(110)-oriented all-bcc W/Mo/W sandwich with a spacer of 2 Mo monolayers, listed from the bottom up, strained by up to 0.4%, close-packed rows parallel | DFT-r2SCAN (remark: an idealized interface) | interlayer spacing at the bottom W/Mo interface 2.23 Å | shortest W-Mo nearest-neighbor distance between the lower W slab and the Mo 2.74 Å
hydrolytic scission of the Si–Si bond of the silicon model cluster Si(SiH3)(OH)2-SiH3 in water with F⁻ assistance, 3 further explicit waters, etchant at 1 mol/L, associative path | PBE0-D3(BJ)/SMD//B3LYP-D4 (remark: this method missed its lab check) | G_rel of the reactant complex (RC) at 25 °C, with the infinitely separated reactants set to zero 5.0 kJ/mol | ΔG_TS1 referenced to the separate reactants (Si–O bond making and H transfer, T = 25 °C) 72.8 kJ/mol | Gibbs energy change from the separated reactants to the first intermediate (adduct) at 25 °C 63.8 kJ/mol | ΔG(TS2, Si–Si cleavage) vs. separated reactants at 25 °C 65.0 kJ/mol | G_rel of intermediate 2 after bond scission and attachment of a new group to the center (25 °C, reference: separated reactants) 39.5 kJ/mol | Gibbs energy ΔG of transition state 3 (involving 2 hydrogen transfers) at 25 °C referenced to the reactants at infinite separation 37.2 kJ/mol